Computed values

DFT (r2SCAN) gives a (100) slab of CeOs4B4 in #86 (top layer B, then B and Os) a specific surface energy of 2.7 J/m².
DFT (r2SCAN) gives a (001) slab of YRu2RhB2 in #65 (top layer half a layer of YB2, then Ru2Rh) a specific surface energy of 2.6 J/m².
DFT (r2SCAN) predicts that a (10-10) slab of Sr9In3O2 in #164 (top layer half a layer of Sr, then Sr) has a specific surface energy of 0.5 J/m².
DFT (r2SCAN) gives the (001) surface of YRu2Ge2 in I4/mmm (ending in half a plane of Y over Ge) a specific surface energy of 1.3 J/m².
DFT (r2SCAN) predicts that a (001) slab of Gd2ZnO4 in #12 (top layer O, then Gd) has a specific surface energy of 0.8 J/m².
DFT (r2SCAN) predicts that the (110) surface of YCuAgIn in F-43m (ending in YCuAgIn over YCuAgIn) has a specific surface energy of 1.2 J/m².
DFT (r2SCAN) predicts that the (211) surface of cubic BaTiO3 in Pm-3m (ending in half a plane of O over BaTiO) has a specific surface energy of 0.9 J/m².
r2SCAN+rVV10 predicts that the (11-20) surface of CdZnSe2 in P3m1 (ending in CdZnSe2 over CdZnSe2) has a specific surface energy of 0.4 J/m².
DFT (r2SCAN) predicts that the (121) surface of Ti4CN3 in P2/c (ending in Ti4CN3 over Ti4CN3) has a specific surface energy of 1.6 J/m².
DFT (r2SCAN) gives a (010) slab of Zr3AlC in #63 (top layer half a layer of Al, then 2 Zr) a specific surface energy of 1.8 J/m².
r2SCAN+rVV10 gives a (011) slab of BaLaAgSe2S in #63 (top layer Ag, then Se) a specific surface energy of 0.6 J/m².
DFT (r2SCAN) gives a (310) slab of Ta5Sb4 in #87 (top layer Sb (out of TaSb), then Ta, Sb, Ta (out of TaSb) and Ta) a specific surface energy of 1.0 J/m².
DFT (r2SCAN) predicts that a (10-11) slab of Sr3MnN3 in #176 (top layer Sr, then SrN) has a specific surface energy of 0.8 J/m².
DFT (r2SCAN) predicts that a (11-1) slab of ZnSe2O5 in #15 (top layer O, then Se) has a specific surface energy of 0.2 J/m².
DFT (r2SCAN) predicts that a (21-30) slab of VS in #194 (top layer S, then 2 V, S and S) has a specific surface energy of 1.4 J/m².
r2SCAN+rVV10 gives the (010) surface of TlBi2Cl7 in P-1 (ending in Cl over Cl and Cl) a specific surface energy of 0.2 J/m².
r2SCAN+U gives a (100) slab of CuNiO2 in #12 (top layer O, then CuNi) a specific surface energy of 0.8 J/m².
r2SCAN+rVV10 gives a (112) slab of TeSe in #139 (top layer TeSe, then TeSe) a specific surface energy of 0.3 J/m².
DFT (r2SCAN) predicts that a (101) slab of UPd2Ge2 in #139 (top layer half a layer of U, then Pd) has a specific surface energy of 1.4 J/m².
DFT (r2SCAN) predicts that the (110) surface of BaHg in Pm-3m (ending in BaHg over BaHg) has a specific surface energy of 0.5 J/m².
DFT (r2SCAN) gives a (010) slab of Al2Se3 in #9 (top layer Al, then AlSe3) a specific surface energy of 0.4 J/m².
DFT (r2SCAN) gives a (410) slab of Pt2Ge3 in #62 (top layer Ge, then Pt) a specific surface energy of 1.1 J/m².
r2SCAN+U+rVV10 predicts that the (010) surface of C4H6MnO6 in P212121 (ending in H over HO, O, H (out of C2H), half a plane of H, 2 C (out of C2H) and O) has a specific surface energy of 0.4 J/m².
DFT (r2SCAN) predicts that a (001) slab of Sc2(SeO3)(SeO4)(TeO3) in #14 (top layer O, then O, Se and Te) has a specific surface energy of 0.4 J/m².